Calculations on anti-Ruddlesden–Popper As2Ca4O (space group I4/mmm) with DFT (PBE) yield a calculated E_g (direct) of 1.407 eV. With DFT (PBEsol), we obtain for BiP3Se2Te4 (space group Imm2) an E_form of 0.1 eV atom⁻¹. Calculations on Al2GaNi9 (space group P4/mmm) with DFT (LDA) yield a calculated E_g of 0.0 eV. Calculations on Cd6Se5Te (space group Cm) (+2.25% biaxial strain in the (010) plane, other dimensions held) with GLLB-SC yield a calculated E_g of 0.8 eV. With hybrid DFT (HSE06), we obtain for high-temperature tetragonal niobium oxide phosphate (P4/nmm symmetry prior to optimization) a calculated E_g of 4.9 eV. With PET-OMAD-S+D3(BJ) (machine-learned potential), we obtain for theta-aluminium oxide (space group C2/m) (biaxially strained by +1% in the (001) plane) a strain energy E_s of 2.133 meV/atom and an average in-plane stress (tensile positive) of 3.728 GPa. With LAK, we obtain for AuPdSn2 (space group P-3m1) (uniaxial strain ε = +2% along [0001]) a D(E) averaged from about 0.2 eV below to about 0.2 eV above E_F of 0.341 states/eV per atom, a ⟨v_F⟩ of 9.880 10⁵ m/s, a strain energy E_s of 2.919 meV/atom and a uniaxial tensile stress (negative in compression) of 1.746 GPa. Calculations on BaO9Sn3Sr2 (space group P4/mmm) (+3% (001) biaxial strain, out-of-plane dimension fixed) with DFT (PBEsol) yield a strain energy E_s of 25.29 meV/atom and an average in-plane stress (tensile positive) of 9.491 GPa. Calculations on Ge2LaMn2 (space group I4/mmm) (+3.38% shear, axes [001] and [100]) with PET-OMat-S (machine-learned potential) yield a strain energy E_s of 4.831 meV/atom and a τ_shear of 2.488 GPa. With PBE+U, we obtain for CrMnO6Sb (space group P4_2nm) a net spin moment of 0.0 μ_B/atom. Calculations on As5In6P (space group Cm) (biaxially strained by -3% in the (100) plane) with DFT (PBEsol) yield a volume per atom of 27 Å3/atom. With DFT (PBEsol), we obtain for LiO4V2 (space group P2_1/m) (-4.5% axial strain along [001] at fixed cross-section) a D(E) averaged from about 0.4 eV below to about 0.4 eV above E_F of 0.526 states/eV per atom, a spin polarisation in the vicinity of the Fermi level of 81.58 % and a maximum spin magnetic moment on a single atom of 1.337 Bohr magnetons.